B3LYP-D4/C-PCM with no outer waters gives [WO₃(C₂H₃NO₂)]2- (solvent: water) (distorted trigonal bipyramidal, singlet, ligand bound by 1 O on N and 1 carbonyl O; ligand, in any protonation state: acetohydroxamate) a bond length from W to the ligand's O on N of 2.030 Å, a bond length from W to the ligand's carbonyl O of 2.156 Å and a bond length from W to oxo of 1.780 Å.